First-principles data

Crystal & Symmetry & Case & Method & Remark & Result & experiment \\
\hline
VSe & Cmcm & Na substituting for V, 1 in 16 & PBEsol & doubtful: the moment doesn't fit the electron count, so bands are partly filled on this k-mesh & net spin magnetisation per cell 2.74 Bohr magnetons; maximum spin magnetic moment on a single atom 2.108 Bohr magnetons & - \\
Ca2MgPt7P3 & #119 & neutral interstitial magnesium, 26-atom supercell, referenced to the pure elements & HSE06 & doubtful: it includes the strain energy of another functional's geometry & defect formation energy -0.12 eV & - \\
Sc2TiB6 & P6/mmm & (10-10) surface, 18.5 Å film & TM & doubtful: it includes the strain energy of another functional's geometry & surface formation energy 3.35 J/m² & - \\
K4Ag2SbBi & #38 & - & HSEsol & - & calculated bandgap 1.61 eV & - \\
AuInSb & F-43m & neutral In-on-Au antisite, 48-atom cell & r2SCAN & - & density of electronic states g(E) within roughly 0.4 eV on either side of the Fermi level 0.498 states/eV per atom & - \\
Pd4MnPt5Ni4 & #38 & - & r2SCAN & - & volume 13.8 Å3/atom & - \\
Cs2MgBr4 & #139 & - & PBEsol & - & calculated min. direct gap 3.972 eV & - \\
CuI2Br(010) surface & #11 & 11.9 Å thick & r²SCAN+D3(BJ)-ATM & - & surface formation energy 0.43 J/m² & - \\
Mg6ZnHgSe6Te2 & #8 & - & PBEsol & - & directional harmonic mean hole mass ⟨1/m_h*⟩⁻¹ 0.316 m0; enthalpy of mixing ΔH_mix from the Pm end members Mg3ZnSe3Te and Mg3HgSe3Te 0.283 meV/atom & - \\
BaPd2SnSb(010) surface & #11 & 7.0 Å thick & HISS & - & work function Φ 3.65 eV & - \\
Sc2BiSe & #160 & - & HSE06 & - & density of electronic states g(E) within roughly 0.2 eV on either side of the Fermi level 0.438 states/eV per atom; average Fermi velocity 4.498 10⁵ m/s & - \\
zinc-blende GaSb & F-43m & Ag substituting for Ga, 1 in 16 & r²SCAN+rVV10 & - & calculated maximum gap around the Fermi energy 0.361 eV; calculated energy of the lowest unoccupied state relative to the highest occupied state 0.000 eV & undoped GaSb (zincblende, F-43m): band gap 0.73 eV (300 K) \\